Computed values

hexagonal LaSI (lanthanum sulfoiodide) [P6_3mc] | r2SCAN+D4 | theoretical density 4.66 g/cc | energy relative to competing phases 128 meV/atom; vs measured: LaSI (orthorhombic, Pbca): density 5.18 g/cm³ (X-ray density)
monoclinic Ba2Fe2O5 (dibarium ferrite) [Cm] | r²SCAN | theoretical density 5.35 g/cc | energy relative to competing phases 6 meV/atom | E_coh 5.39 eV atom⁻¹